{"compound": "Lu2Cs3Cl9", "space_group": "P-3m1", "method": "PBE", "magnetic moment [μB per atom]": 0.00}
{"compound": "BiMnO5As", "space_group": "P-1", "method": "r2SCAN+U", "density [g/cm³]": 6.25, "energy above competing phases [meV/atom]": -29}
{"compound": "LuTbCF2", "space_group": "P3m1", "system": "temperature: 1200", "method": "PET-OMat", "mean linear thermal expansion from 300 K to 1200 K in dynamics under a universal potential [10⁻⁶/K]": 19.0, "largest less least expansion among the cell's axes, from 300 K to 1200 K, in dynamics under a universal potential [10⁻⁶/K]": 13.2}
{"compound": "RhScSi", "space_group": "Pnma", "method": "r2SCAN", "magnetic moment [μB per atom]": 0.00}
{"compound": "WC", "space_group": "Fm-3m", "method": "r2SCAN", "density [g/cm³]": 15.64, "cohesive energy [eV/atom]": 7.48, "states at Fermi level [per eV per atom]": 0.50, "experiment": "WC (hexagonal, P-6m2): cohesive energy = 8.31 eV per atom (atomization energy from thermochemical data at 298 K); WC (α, hexagonal, P-6m2): density = 15.7 g/cm³ (293 K)"}
{"compound": "NaK2IF2", "space_group": "Pnma", "method": "r2SCAN", "formation energy [eV per atom]": -2.38}
{"compound": "Ir8Ca3B6", "space_group": "Fmmm", "method": "r2SCAN", "calculated band gap [eV]": 0.00}
{"compound": "KPaO3", "space_group": "Fd-3m", "method": "r2SCAN", "magnetic moment [μB per atom]": 0.00}
{"compound": "Ra3AsI3", "space_group": "R3c", "method": "r2SCAN+rVV10", "volume [Å³ per atom]": 42.9}
{"compound": "SnTa6Si2", "space_group": "I4/mcm", "method": "r2SCAN", "formation energy [eV per atom]": -0.29}
{"compound": "GaY3C(1 1 0) surface", "space_group": "Pm-3m", "method": "r2SCAN", "work function [eV]": 2.30}
{"compound": "Co2BaO4", "space_group": "I-4", "method": "r2SCAN+U", "density [g/cm³]": 4.66, "energy above competing phases [meV/atom]": 103}